When Nb4GeB2P (P-6m2) is calculated with r2SCAN meta-GGA, the interband contribution to ε2 at 0.5 eV is 29, the interband contribution to ε2 at 0.75 eV is 25, the interband contribution to ε2 at 1 eV is 27, the interband contribution to ε2 at 1.25 eV is 25, the interband contribution to ε2 at 1.5 eV is 24 and the interband contribution to ε2 at 2 eV is 22.
We ran r²SCAN+rVV10 on tetragonal AgTe2Se (I4mm) and found that its interband contribution to ε2 at 0.5 eV is 192, its interband contribution to ε2 at 0.75 eV is 37, its interband contribution to ε2 at 1 eV is 17, its interband contribution to ε2 at 1.25 eV is 14, its interband contribution to ε2 at 1.5 eV is 18 and its interband contribution to ε2 at 2 eV is 23.
When Sc3Ag2Ga4 (C2/m) is calculated with r2SCAN meta-GGA, the interband contribution to ε2 at 3 eV is 14 and the interband contribution to ε2 at 5 eV is 11.
When Zn5Al3 (R-3m) is calculated with r2SCAN meta-GGA, the interband contribution to ε2 at 3 eV is 12 and the interband contribution to ε2 at 5 eV is 1.6.